Computed values

- Hf4CO [P2/m]: DFT-PBEsol mean distance from the Hf site to its 3 nearest neighbours 2.272 Å
- HfTa2VC2 [Pm]: DFT-r2SCAN mean distance from the Hf site to its 3 nearest neighbours 2.272 Å